{"formula": "zinc-blende InAs", "sg": "F-43m", "case": "Sn on In's site, charge +1, no free-carrier scattering, 1e20 defects/cm³", "xc": "PBEsol (partly with r2SCAN force constants) + T-matrix and Boltzmann transport", "remark": "the same calculation in r2SCAN missed its lab check on dopants that give free carriers; the host's gap nearly or wholly closes in this functional", "lattice thermal conductivity at 300 K (with only the defect's mass change) [W/(m K)]": 20.8}
{"formula": "3C-SiC", "sg": "F-43m", "case": "hydrogen in an interstitial position, charge -1, no free-carrier scattering", "xc": "r2SCAN + T-matrix and Boltzmann transport", "remark": "this method missed its lab check on dopants that give free carriers; the defect's scattering is probably a little low; may not be converged in the phonon mesh", "lattice thermal conductivity at 300 K (1e17 defects/cm³) [W/(m K)]": 504, "lattice thermal conductivity at 300 K (1e18 defects/cm³) [W/(m K)]": 499, "lattice thermal conductivity at 300 K (1e19 defects/cm³) [W/(m K)]": 457, "lattice thermal conductivity at 300 K (1e20 defects/cm³) [W/(m K)]": 330, "lattice thermal conductivity at 300 K (1e21 defects/cm³) [W/(m K)]": 181}
{"formula": "wurtzite AlN", "sg": "P6₃mc", "case": "manganese-for-aluminum substitution, neutral, 4 unpaired electrons, averaged over directions", "xc": "HSE06 (partly with r2SCAN force constants) + T-matrix and Boltzmann transport", "remark": "the same calculation in r2SCAN missed its lab check; leaves out scattering by the defect's spin or reorientation", "lattice thermal conductivity at 300 K (1e17 defects/cm³) [W/(m K)]": 339, "lattice thermal conductivity at 300 K (1e18 defects/cm³) [W/(m K)]": 330, "lattice thermal conductivity at 300 K (1e19 defects/cm³) [W/(m K)]": 275, "lattice thermal conductivity at 300 K (1e20 defects/cm³) [W/(m K)]": 149, "lattice thermal conductivity at 300 K (1e21 defects/cm³) [W/(m K)]": 50.6}
{"formula": "ZnInGaO₄", "sg": "R3m", "case": "zirconium-for-gallium substitution, ordered model, charge +1, no free-carrier scattering, 1e20 defects/cm³, averaged over directions", "xc": "HSE06 (partly with r2SCAN force constants) + T-matrix and Boltzmann transport", "remark": "the same calculation in r2SCAN missed its lab check on dopants that give free carriers; the defect's scattering is probably a little low; the real, disordered material conducts heat much less well", "lattice thermal conductivity at 300 K (with only the defect's force-constant change) [W/(m K)]": 24.4}
{"formula": "zinc-blende GeSi", "case": "aluminum in an interstitial position, ordered model, charge +1, no free-carrier scattering, 1e20 defects/cm³", "xc": "PBEsol (partly with r2SCAN force constants) + T-matrix and Boltzmann transport", "remark": "the same calculation in r2SCAN missed its lab check on dopants that give free carriers; from a small supercell, whose images affect the defect strongly; the real, disordered material conducts heat much less well", "lattice thermal conductivity at 300 K (with only the defect's force-constant change, as if it had no mass) [W/(m K)]": 69.8}
{"formula": "diamond-cubic Ge", "sg": "Fd-3m", "case": "silicon in an interstitial position, neutral, 1e20 defects/cm³", "xc": "HSE06 (partly with r2SCAN force constants) + T-matrix and Boltzmann transport", "remark": "the same calculation in r2SCAN missed its lab check; from a small supercell, whose images affect the defect strongly", "lattice thermal conductivity at 300 K (free paths limited by boundaries to 20 nm) [W/(m K)]": 6.28, "lattice thermal conductivity at 300 K (free paths limited by boundaries to 100 nm) [W/(m K)]": 11.2, "lattice thermal conductivity at 300 K (free paths limited by boundaries to 1000 nm) [W/(m K)]": 18.7}
{"formula": "zinc-blende InP", "case": "cobalt-for-indium substitution, charge -1, 3 unpaired electrons, no free-carrier scattering", "xc": "HSE06 (partly with r2SCAN force constants) + T-matrix and Boltzmann transport", "remark": "the same calculation in r2SCAN missed its lab check on dopants that give free carriers; the defect's scattering is probably a little low; leaves out scattering by the defect's spin or reorientation", "lattice thermal conductivity at 300 K (1e17 defects/cm³) [W/(m K)]": 71.6, "lattice thermal conductivity at 300 K (1e18 defects/cm³) [W/(m K)]": 70.9, "lattice thermal conductivity at 300 K (1e19 defects/cm³) [W/(m K)]": 65.0, "lattice thermal conductivity at 300 K (1e20 defects/cm³) [W/(m K)]": 41.4, "lattice thermal conductivity at 300 K (1e21 defects/cm³) [W/(m K)]": 17.2}
{"formula": "rock-salt MgO", "case": "calcium-for-magnesium substitution, neutral, 1e20 defects/cm³", "xc": "PBEsol (partly with r2SCAN force constants) + T-matrix and Boltzmann transport", "remark": "the same calculation in r2SCAN missed its lab check", "lattice thermal conductivity at 300 K (with only the defect's mass change) [W/(m K)]": 50.6, "lattice thermal conductivity at 300 K (with only the defect's force-constant change) [W/(m K)]": 49.4}
{"formula": "cubic diamond (C)", "case": "substitutional lanthanum impurity, charge +1, no free-carrier scattering, 1e20 defects/cm³", "xc": "PBEsol (partly with r2SCAN force constants) + T-matrix and Boltzmann transport", "remark": "the same calculation in r2SCAN missed its lab check on dopants that give free carriers; from a small supercell, whose images affect the defect strongly", "lattice thermal conductivity at 300 K (with only the defect's mass change) [W/(m K)]": 513, "lattice thermal conductivity at 300 K (with only the defect's force-constant change) [W/(m K)]": 761}
{"formula": "alpha-Al₂O₃", "sg": "R-3c", "case": "hydrogen-for-oxygen substitution, charge -1, H relaxed off the site, like an interstitial beside a vacancy, no free-carrier scattering, 1e20 defects/cm³, averaged over directions", "xc": "PBEsol (partly with r2SCAN force constants) + T-matrix and Boltzmann transport", "remark": "the same calculation in r2SCAN missed its lab check on dopants that give free carriers; the defect's scattering is probably a little low", "lattice thermal conductivity at 300 K (with only the defect's force-constant change) [W/(m K)]": 27.1}
{"formula": "BN", "sg": "F-43m", "case": "Mo on B's site, charge +1, 2 unpaired electrons, no free-carrier scattering", "xc": "PBEsol (partly with r2SCAN force constants) + T-matrix and Boltzmann transport", "remark": "the same calculation in r2SCAN missed its lab check on dopants that give free carriers; the defect's scattering is probably a little low; leaves out scattering by the defect's spin or reorientation; from a small supercell, whose images affect the defect strongly", "lattice thermal conductivity at 300 K (1e17 defects/cm³) [W/(m K)]": 864, "lattice thermal conductivity at 300 K (1e18 defects/cm³) [W/(m K)]": 833, "lattice thermal conductivity at 300 K (1e19 defects/cm³) [W/(m K)]": 689, "lattice thermal conductivity at 300 K (1e20 defects/cm³) [W/(m K)]": 324, "lattice thermal conductivity at 300 K (1e21 defects/cm³) [W/(m K)]": 78.2}
{"formula": "wurtzite GaN", "sg": "P63mc", "case": "As on N's site, charge +1, 1 unpaired electron, no free-carrier scattering, 1e20 defects/cm³", "xc": "r2SCAN + T-matrix and Boltzmann transport", "remark": "this method missed its lab check on dopants that give free carriers; the defect's scattering is probably a little low; leaves out scattering by the defect's spin or reorientation; rough, as its electronic state depends on the k-points; sensitive to a small gap between the defect's levels", "lattice thermal conductivity at 300 K (perpendicular to c) [W/(m K)]": 86.9, "lattice thermal conductivity at 300 K (along c) [W/(m K)]": 93.5}
{"formula": "AlSb", "sg": "F-43m", "case": "gallium-for-aluminum substitution, neutral", "xc": "PBEsol (partly with r2SCAN force constants) + T-matrix and Boltzmann transport", "remark": "the same calculation in r2SCAN missed its lab check", "lattice thermal conductivity at 300 K (1e17 defects/cm³) [W/(m K)]": 40.8, "lattice thermal conductivity at 300 K (1e18 defects/cm³) [W/(m K)]": 40.7, "lattice thermal conductivity at 300 K (1e19 defects/cm³) [W/(m K)]": 39.8, "lattice thermal conductivity at 300 K (1e20 defects/cm³) [W/(m K)]": 33.7, "lattice thermal conductivity at 300 K (1e21 defects/cm³) [W/(m K)]": 18.6}
{"formula": "β-Si3N4", "sg": "P63/m", "case": "B on Si's site, charge -1, no free-carrier scattering, averaged over directions", "xc": "HSE06 (partly with r2SCAN force constants) + T-matrix and Boltzmann transport", "remark": "the same calculation in r2SCAN missed its lab check on dopants that give free carriers; the defect's scattering is probably a little low; this method makes the pure crystal's conductivity far too high", "lattice thermal conductivity at 300 K (1e17 defects/cm³) [W/(m K)]": 204, "lattice thermal conductivity at 300 K (1e18 defects/cm³) [W/(m K)]": 204, "lattice thermal conductivity at 300 K (1e19 defects/cm³) [W/(m K)]": 199, "lattice thermal conductivity at 300 K (1e20 defects/cm³) [W/(m K)]": 169, "lattice thermal conductivity at 300 K (1e21 defects/cm³) [W/(m K)]": 95.2}
{"formula": "α-Ga₂O₃", "sg": "R-3c", "case": "arsenic-for-oxygen substitution, charge -1, no free-carrier scattering, 1e20 defects/cm³, averaged over directions", "xc": "r2SCAN + T-matrix and Boltzmann transport", "remark": "this method missed its lab check on dopants that give free carriers", "lattice thermal conductivity at 300 K (with only the defect's mass change) [W/(m K)]": 15.8}
{"formula": "diamond cubic Si", "case": "substitutional scandium impurity, charge +1, Sc relaxed off the site, no free-carrier scattering", "xc": "r2SCAN + T-matrix and Boltzmann transport", "remark": "this method missed its lab check on dopants that give free carriers; rough, as its electronic state depends on the k-points; rough, as an atom is too loosely held to be harmonic; sensitive to a small gap between the defect's levels", "lattice thermal conductivity at 300 K (1e17 defects/cm³) [W/(m K)]": 163, "lattice thermal conductivity at 300 K (1e18 defects/cm³) [W/(m K)]": 154, "lattice thermal conductivity at 300 K (1e19 defects/cm³) [W/(m K)]": 118, "lattice thermal conductivity at 300 K (1e20 defects/cm³) [W/(m K)]": 54.9}
{"formula": "bixbyite In₂O₃", "case": "rhodium-for-indium substitution, S6-symmetric In site, neutral, 1e20 defects/cm³", "xc": "HSE06 (partly with r2SCAN force constants) + T-matrix and Boltzmann transport", "remark": "the same calculation in r2SCAN missed its lab check", "lattice thermal conductivity at 300 K (free paths limited by boundaries to 20 nm) [W/(m K)]": 3.67, "lattice thermal conductivity at 300 K (free paths limited by boundaries to 100 nm) [W/(m K)]": 6.05, "lattice thermal conductivity at 300 K (free paths limited by boundaries to 1000 nm) [W/(m K)]": 10.0}